DFT results

According to r²SCAN+rVV10, a surface Rh atom (bonded to H and 9 Rh; level with the adsorbate-free surface's top heavy atom; one of 2 alike) beside the adsorbed product of the step OMe* → H2C=O* + H* (earlier: OMe is adsorbed alone) on bare Rh(111) (coverage 1.01 per nm²) (remark: the product may have lower forms) has a d_Rh-H of 1.86 Å, a shortest Rh-Rh bond distance of 2.63 Å and a largest bonded Rh–Rh distance of 2.72 Å.